compound; symmetry; system; functional; remark; result
TaC; Fm3̄m; W_Ta defect; RPBE on r2SCAN geometries; not checked against measurements; solution energy of W relative to bulk W and bulk Ta 1.76 eV
densified vitreous SiO₂; -; one CO molecule, at the minimum-energy site of one simulation cell, centre 2.56 Å from the closest atom of the guest-free glass, closest contact C···O = 2.69 Å; r2SCAN+rVV10; "not checked against measurements; the glass is a bond-switching model"; "binding energy of the dissolved species in the host (free gas as zero, negative if bound) -0.10 eV; solution-energy zero-point correction ΔE_ZPE 0.05 eV"
porous low-k organosilicate glass (SiCOH) with two methyl groups per three Si atoms (simulated as Si₂₇C₁₈O₄₅H₅₄); -; one H2 molecule, lowest-energy site in one cell, centered 2.7 Å from the nearest atom of the pristine glass, shortest H–H contact 2.56 Å; PBE0-D3(BJ) on r2SCAN+rVV10 geometries; "not checked against measurements; the glass is a bond-switching model"; binding energy of the dissolved species in the host (free gas as zero, negative if bound) -0.11 eV
interstitial Ca in a-SiCN:H with 39 at.% H; -; total charge +2, EF halfway between the band edges, sample mean over cells with the metal at each cell's lowest-energy site; r2SCAN+rVV10 on r2SCAN geometries; "not checked against measurements; the glass is a bond-switching model; the glass settled further in some cells"; "E_sol vs. bulk Ca -0.03 eV; solution energy relative to a free calcium atom -2.27 eV"
ZrN; Fm3̄m; Wᵢ defect; optB86b-vdW on r2SCAN geometries; not checked against measurements; impurity formation energy of W with μ_W = E_bulk(W) 10.61 eV
CoSi₂; Fm3̄m; Moᵢ defect; PBEsol on r2SCAN geometries; not checked against measurements; impurity formation energy of Mo with μ_Mo = E_bulk(Mo) 0.17 eV
amorphous MgSiO3; -; one H2 molecule, at one cell's lowest site, centred 2.13 Å from the nearest atom of the undisturbed glass, closest contact H to Mg 2.09 Å; r2SCAN+rVV10; "not checked against measurements; a learned potential made the glass"; "binding energy of the dissolved species in the host (free gas as zero, negative if bound) -0.09 eV; solution-energy zero-point correction ΔE_ZPE 0.15 eV"
an extra B atom in amorphous Ta4N5; -; relaxed from the largest voids, mean over sites; PBEsol on r2SCAN geometries; "not checked against measurements; a learned potential made the glass; the glass settled further at some sites"; E_sol vs. bulk B 0.05 eV
Rh; Fm3̄m; Brᵢ defect, energetically preferred site, Br with 6 neighboring Rh, referenced to Br₂ gas; PBEsol on rescaled r2SCAN geometries; "not checked against measurements; the small cell strains the interstitial, raising its energy"; "solution energy without ZPE correction 7.13 eV; impurity solution energy after r2SCAN zero-point correction 7.18 eV"
Ta4N3; I4/mmm; Al on Ta's site, an ordered alloy, the lowest of the inequivalent sites, rich limits set by the pure elements or spontaneous vacancies, ignoring other compounds; RPBE on r2SCAN geometries; not checked against measurements; "solution energy of Al under Ta-rich conditions, relative to bulk Al 0.47 eV; solution energy of Al under N-rich conditions, relative to bulk Al 0.39 eV"
interstitial Cu in amorphous SnO₂; -; total charge +2, EF halfway between the band edges, sample mean over cells with the metal at each cell's lowest-energy site; HSE06 on r2SCAN geometries; "not checked against measurements; a learned potential made the glass"; solution energy relative to a free copper atom -5.76 eV
an extra Cu atom in amorphous SiO2 of ordinary density, built by bond switching; -; charge +1, Fermi level at mid-gap, mean over cells' lowest sites; r2SCAN; "not checked against measurements; the glass is a bond-switching model"; "E_sol vs. bulk Cu 2.12 eV; solution energy relative to a free copper atom -1.78 eV"
NbC; Fm3̄m; H at a vacancy trap on the C sublattice, H coordination: 6 Nb, incl. E_f(V_C) vs. elemental C, H source: H₂ gas; r2SCAN+rVV10 on rescaled r2SCAN geometries; "not checked against measurements; the defect's cell may have distorted, which slightly raises its energy"; "solution energy without ZPE correction 0.14 eV; impurity solution energy after r2SCAN zero-point correction 0.12 eV"
TiB₂; P6/mmm; Cuᵢ defect; r2SCAN; "not checked against measurements; may not be converged with the cell's size; it pushes an atom of B off its site"; impurity formation energy of Cu with μ_Cu = E_bulk(Cu) 8.04 eV
Si₂₈B₂₄N₅₄C₈H₁₀ model of amorphous SiBCN with 8 at.% hydrogen; -; one H2O molecule, at the minimum-energy site of one simulation cell, centre 1.93 Å from the closest atom of the guest-free glass, closest contact H···N = 1.58 Å; r2SCAN+rVV10; "not checked against measurements; the glass is a bond-switching model; for the intact gas, which may also react with the glass"; "binding energy of the dissolved species in the host (free gas as zero, negative if bound) -1.26 eV; solution-energy zero-point correction ΔE_ZPE 0.10 eV"
Pt; Fm3̄m; Nᵢ defect, lowest-energy site, N coordinated by 4 Pt, N from NH₃ with H₂ released; r2SCAN+rVV10 on rescaled r2SCAN geometries; "the same calculation in r2SCAN missed its lab check on heats of solution; run without spin, though r2SCAN would give the crystal moments"; "solution energy without ZPE correction 2.92 eV; impurity solution energy after r2SCAN zero-point correction 2.53 eV"